With HSE06, we obtain for a substitutional tungsten impurity at the gallium site (WGa) in wurtzite GaN a zero phonon line (electron capture at charge +3) of 1.75 eV, a relaxation energy (electron capture at charge +3) of 0.58 eV, a mean phonon energy (electron capture at charge +3) of 91 meV, a lower bound on the Huang Rhys factor (electron capture at charge +3) of 6.3, a classical barrier to nonradiative capture (electron capture at charge +3) of 0.59 eV and an emission peak if radiative (electron capture at charge +3) of 1.17 eV.
With r2SCAN with HSE06 band edges, we obtain for a substitutional silicon impurity at the zinc site (SiZn) in zinc-blende ZnSe in F-43m, no. 216 (remark: a charge may not be stable) a zero phonon line (hole capture at charge +1) of 1.68 eV, a relaxation energy (hole capture at charge +1) of 0.66 eV, a mean phonon energy (hole capture at charge +1) of 22 meV, a lower bound on the Huang Rhys factor (hole capture at charge +1) of 29.8, a classical barrier to nonradiative capture (hole capture at charge +1) of 0.40 eV and an emission width at 300 K (hole capture at charge +1) of 0.45 eV.
With HSE06, we obtain for a substitutional titanium impurity at the zirconium site (TiZr) in polar orthorhombic ZrO2 (remark: this method missed its lab check on levels) a zero phonon line (hole capture at charge -1) of 3.73 eV, a relaxation energy (hole capture at charge -1) of 1.11 eV, a mean phonon energy (hole capture at charge -1) of 69 meV, a lower bound on the Huang Rhys factor (hole capture at charge -1) of 16.2, a classical barrier to nonradiative capture (hole capture at charge -1) of 1.54 eV and an emission peak if radiative (hole capture at charge -1) of 2.62 eV.
With DD-RSH-CAM, we obtain for a tungsten interstitial (W(i)) in cubic BN (remark: a lower state may be missing; not converged with the cell's size; this method missed its lab check on levels) a zero phonon line (electron capture at charge +1) of 3.66 eV, a relaxation energy (electron capture at charge +1) of 0.52 eV, a mean phonon energy (electron capture at charge +1) of 137 meV, a lower bound on the Huang Rhys factor (electron capture at charge +1) of 3.8, a classical barrier to nonradiative capture (electron capture at charge +1) of 4.78 eV and an emission peak if radiative (electron capture at charge +1) of 3.14 eV.
Calculations on Ta on In's site in zinc-blende InP in F-43m with r2SCAN+rVV10 with HSE06 band edges yield a zero phonon line (electron capture at charge +2) of 0.84 eV, a relaxation energy (electron capture at charge +2) of 0.14 eV, a mean phonon energy (electron capture at charge +2) of 27 meV, a lower bound on the Huang Rhys factor (electron capture at charge +2) of 5.0, a classical barrier to nonradiative capture (electron capture at charge +2) of 0.93 eV and an emission width at 300 K (electron capture at charge +2) of 0.21 eV.
Calculations on W on Li's site in ferroelectric LiTaO3 in R3c with r2SCAN with HSE06 band edges (remark: an unsure finite-size correction) yield a zero phonon line (hole capture at charge +4) of 3.16 eV, a relaxation energy (hole capture at charge +4) of 1.13 eV, a mean phonon energy (hole capture at charge +4) of 75 meV, a lower bound on the Huang Rhys factor (hole capture at charge +4) of 15.1, a classical barrier to nonradiative capture (hole capture at charge +4) of 0.91 eV and an emission width at 300 K (hole capture at charge +4) of 0.72 eV.
Calculations on a substitutional zirconium impurity at the gallium site (ZrGa) in CuAu-ordered Ga0.5Al0.5As (chemically ordered alloy) with r2SCAN with HSE06 band edges (remark: this method missed its lab check on levels) yield a zero phonon line (hole capture at charge 0) of 1.23 eV, a relaxation energy (hole capture at charge 0) of 0.11 eV and an emission width at 300 K (hole capture at charge 0) of 0.18 eV.
Calculations on a substitutional barium impurity at the scandium site (BaSc) in monoclinic ordered Sc0.125Al0.875N in Cm, no. 8 (chemically ordered alloy) with DD-RSH-CAM (remark: this method missed its lab check on levels) yield a zero phonon line (electron capture at charge 0) of 3.50 eV, a relaxation energy (electron capture at charge 0) of 0.90 eV, a mean phonon energy (electron capture at charge 0) of 68 meV, a lower bound on the Huang Rhys factor (electron capture at charge 0) of 13.3, a classical barrier to nonradiative capture (electron capture at charge 0) of 1.87 eV and an emission peak if radiative (electron capture at charge 0) of 2.60 eV.